Task: estimate the GGA-PBE result for PdTiGe (space group P4/nmm) (remark: without LO-TO splitting).
Answer: top zone-centre optical mode 317 cm⁻¹

Task: estimate the GGA-PBEsol result for anatase-type ZrO2 (space group I41/amd).
Answer: density ρ 4.796 g/cc, mean nearest-neighbour (NN) spacing 2.067 Å, unit cell dimension a 4.001 Å, lattice constant c 10.66 Å and average distance from the Zr site to its 6 nearest neighbors 2.093 Å
In the lab, ZrO2 (phase not stated) shows a density of 5.68 g/cm³ (powder, 298 K).

Q: What does DFT-LDA give for t-HfO$_{2}$ (remark: doubtful: it includes the strain energy of another functional's geometry)?
A: The formation enthalpy is -4.02 eV per atom.
Measurements on HfO2 (monoclinic, P21/c) find a formation enthalpy of -1144.7 kJ/mol (298 K).

Task: estimate the PET-MAD-S 1.6+D3(BJ) (machine-learned potential) result for rhombohedral GaLaO$_{3}$ (-1.2% biaxial strain in the (0001) plane).
Answer: lowest zone-center optical phonon frequency (negative if imaginary) -57.19 cm⁻¹

Task: estimate the DFT-LDA result for VSe (space group Fm-3m) (started as R-3m) (remark: not the ground state).
Answer: net magnetization 1.35 μ_B/atom

Task: estimate the GGA-PBEsol result for Ti$_{2}$TaWAl$_{8}$ (space group Imm2) (+0.75% uniaxial strain along [100]).
Answer: maximum first-shell bond length around tantalum 3.091 Å and mean ε$_{trans}$ -0.215 %

Task: estimate the PBE+D3(BJ) result for TiReSe4 (space group P21/m).
Answer: density ρ 7.510 g/cc, mean nearest-neighbour (NN) spacing 2.509 Å, unit cell dimension a 5.927 Å, unit-cell parameter b 3.344 Å, lattice constant c 12.44 Å and lattice parameter β (conventional cell) 99.42 degrees

Task: estimate the GGA-PBE result for Nb$_{4}$Mn$_{5}$Fe$_{3}$ (space group Amm2).
Answer: volume 13.2 A^3/atom